Calculated properties

the Ru-Co-Cu compound RuCo$_3$Cu$_2$ (Pmmm) was studied in WC, where its electronic DOS in a window of about ±0.2 eV centered on the Fermi energy equals 1.093 states/eV per atom, its spin polarization ratio near the Fermi energy equals -44.37 % and its maximum site-projected spin moment equals 1.647 μ_B.